Simulation summary

scandium monohydride (ScH) (#216); r2SCAN+rVV10; magnetic moment: 0.07 μB per atom
NaNbS2 (#187); r2SCAN+rVV10; magnetic moment: 0.00 μB per atom
RaBaBi (#139); r2SCAN+rVV10; magnetic moment: 0.00 μB per atom
MnFeN2 (#123); r2SCAN (remark: the magnetic order is undecided); magnetic moment: 0.01 μB per atom
La2CdTl (#225); r2SCAN; magnetic moment: 0.24 μB per atom
tantalum monohydride (TaH) (#66); r2SCAN; magnetic moment: 0.00 μB per atom
half-Heusler HfRuSb; r2SCAN+rVV10; magnetic moment: 0.00 μB per atom
LiGeSb (#216); r2SCAN; magnetic moment: 0.00 μB per atom
MgAl6Si4 (#167); r2SCAN; magnetic moment: 0.00 μB per atom
La2CoN3 (Immm); r2SCAN+rVV10; magnetic moment: 0.35 μB per atom
half-Heusler TiPdSb; PBE; magnetic moment: 0.27 μB per atom
CsLiPb2Te3 (#160); r2SCAN; magnetic moment: 0.00 μB per atom
Ra2TiO4 (#14); HSE06; magnetic moment: 0.00 μB per atom
Ba2Al2GeSi (#44); r2SCAN+rVV10; magnetic moment: 0.00 μB per atom
Sb2O3 (Iba2); r2SCAN; magnetic moment: 0.00 μB per atom
LiY2AgS4 (#12); r2SCAN; magnetic moment: 0.00 μB per atom
LiSbO2 (#15); r2SCAN+rVV10; magnetic moment: 0.00 μB per atom
Sc2GeI2 (#166); r2SCAN+rVV10; magnetic moment: 0.00 μB per atom
Li2Rh4Bi3 (#193); r2SCAN+rVV10; magnetic moment: 0.06 μB per atom
schafarzikite-type MgSb2O4; r2SCAN+rVV10; magnetic moment: 0.00 μB per atom
Bi2NiTiO6 (P21/c); r2SCAN+U; magnetic moment: 0.00 μB per atom
SrPtS (Cmc21); r2SCAN; magnetic moment: 0.00 μB per atom
SrCaN (#166); optB86b-vdW; magnetic moment: 0.00 μB per atom
antifluorite K2O (Fm-3m); vdW-DF-cx; magnetic moment: 0.00 μB per atom
Ti3B2N2 (#166); PBE; magnetic moment: 0.00 μB per atom
CsRb2Ag3As2 (#166); r2SCAN+rVV10; magnetic moment: 0.00 μB per atom
Ca3PdPt2Cd3 (#189); r2SCAN; magnetic moment: 0.00 μB per atom
DyMg4CuAg4 (#99); r2SCAN (remark: 4f moments left out); magnetic moment: 0.00 μB per atom
post-perovskite NaZnF3 (Cmcm); r2SCAN; magnetic moment: 0.00 μB per atom
HgMoO4 (C2/c); HSE06; magnetic moment: 0.00 μB per atom
CsNbWN4 (#173); r2SCAN; magnetic moment: 0.00 μB per atom
Mg3PtAu2In3 (P-62m); PBE; magnetic moment: 0.00 μB per atom